Calculated properties

- GdPr<sub>2</sub>Ni<sub>9</sub> (R-3m): PBE+U volume per atom 15.0 Å³ per atom
- ordered W<sub>0.5</sub>Mo<sub>0.5</sub>GeSi (Cm), -1% (010) biaxial strain: PBE longest Mo bond length in the first coordination shell 2.728 Å, perpendicular strain ε<sub>⊥</sub> along the (010) normal 0.548 %
- ordered MgTe<sub>0.25</sub>Se<sub>0.75</sub> (R3m), -1% (0001) biaxial strain: LDA electron band mass 0.17 m_0
- InGaS2 (P-3m1): LDA harmonic mean of the directional hole effective masses 0.253 m_0
- ThVB4 (Cmmm): r²SCAN elastic Debye temperature θ<sub>D</sub> 700.9 K
- Co2PBr (R3m): SevenNet-l3i5 (machine-learned potential) formation enthalpy -0.11 eV per atom
- ReSSe (P-3m1): rev-vdW-DF2 mass per unit volume 8.841 g cm⁻³, ⟨d<sub>NN</sub>⟩ 2.444 Å, a-axis length 3.185 Å, lattice constant c 12.71 Å, mean bond length between the Re site and its 6 nearest neighbours 2.482 Å
- MoOF2 (P4/mmm), at 3 GPa: PBE near-Fermi-level density of states (DOS, window half-width ≈ 0.2 eV) 0.690 states/eV per atom, average band velocity magnitude at E<sub>F</sub> 4.103 10⁵ m/s
- ordered Ta<sub>0.5</sub>Nb<sub>0.5</sub>WSe<sub>4</sub> (Pm): r²SCAN mass per unit volume 8.366 g cm⁻³, ⟨d<sub>NN</sub>⟩ 2.519 Å, a-axis length 5.762 Å, lattice constant b 3.400 Å, lattice constant c 12.90 Å, conventional-cell β 90.04 degrees
- HfSnSe<sub>2</sub>Te<sub>2</sub> (P-6m2), pressure: 3 GPa: PBE+D3(BJ) a-axis length 3.757 Å, lattice constant c 12.29 Å, mass per unit volume 7.853 g cm⁻³, ⟨d<sub>NN</sub>⟩ 2.812 Å, mean bond length between the Hf site and its 6 nearest neighbours 2.847 Å
- CuPt-ordered GaP<sub>0.5</sub>As<sub>0.5</sub>, -1% (0001) biaxial strain: MACE-MPA-0 (machine-learned potential) (remark: without LO-TO splitting) highest optical phonon frequency at Γ 338 1/cm
- SnSi7C8 (R3m), -1% biaxial strain in the (0001) plane: GFN1-xTB (tight binding) electron band mass 0.76 m_0
- ordered InSe<sub>0.25</sub>S<sub>0.75</sub> (P-3m1), P-3m1 site ordering, fraction of unlike pairs = 17%: MACE-MPA-0+D3(BJ) (machine-learned potential) shear modulus (VRH average) 21.67 GPa, isotropic Young's modulus in the Voigt–Reuss–Hill (VRH) scheme 54.40 GPa, frequency of the highest optical mode at Γ in the computed cell 299.0 1/cm, configurational energy (P3m1 ordering taken as zero) 0.046 meV atom⁻¹, polycrystalline Poisson's ratio ν (Hill average) 0.255
- PbSiGe2 (P3m1), +1% biaxial strain in the (0001) plane: PBEsol perpendicular strain ε<sub>⊥</sub> along the (0001) normal -0.457 %
- ordered SnGe<sub>1.5</sub>Si<sub>0.5</sub>N<sub>4</sub> (Cm), +0.5% (001) biaxial strain: PET-OMAD-S (machine-learned potential) volume per atom 10.8 Å³ per atom
- ordered GaTe<sub>0.25</sub>Se<sub>0.25</sub>S<sub>0.5</sub> (P3m1): PBE0 theoretical energy gap 1.84 eV
- RbAu<sub>5</sub> (P6/mmm), at the lattice parameters of BaAu<sub>5</sub>: MACE-MPA-0 (machine-learned potential) wavenumber of the lowest-lying optical phonon at the Brillouin zone centre (negative if imaginary) 48.57 1/cm
- ordered In<sub>0.375</sub>Al<sub>0.625</sub>As (P3m1): HSE06@PBE theoretical smallest direct gap 1.284 eV
- In2Ga3Sb5 (I-4m2): vdW-DF-cx (remark: doubtful: it includes the strain energy of another functional's geometry) formation enthalpy -0.06 eV per atom
- TaNbC2 (P-6m2), -2.4% biaxial strain in the (0001) plane: PBEsol near-Fermi-level density of states (DOS, window half-width ≈ 0.2 eV) 0.722 states/eV per atom, average band velocity magnitude at E<sub>F</sub> 3.787 10⁵ m/s
- PbHg<sub>2</sub>ZnTe<sub>4</sub> (Pmm2), +0.5% (001) biaxial strain: PBEsol a-axis length 4.550 Å, lattice constant b 9.772 Å, lattice constant c 6.330 Å, mass per unit volume 6.987 g cm⁻³, ⟨d<sub>NN</sub>⟩ 2.758 Å, shortest Hg–neighbor distance in the first coordination shell 2.807 Å
- Rb<sub>2</sub>KAlF<sub>6</sub> (Fm-3m): PBEsol volume per atom 16.4 Å³ per atom
- IrSi (F-43m), at 12 GPa: LDA near-Fermi-level density of states (DOS, window half-width ≈ 0.2 eV) 0.334 states/eV per atom, average band velocity magnitude at E<sub>F</sub> 9.091 10⁵ m/s
- ordered Ge<sub>0.5</sub>Si<sub>0.5</sub>O<sub>2</sub> (C2), +1.5% [100] uniaxial strain: HSE06@PBE theoretical energy gap 6.16 eV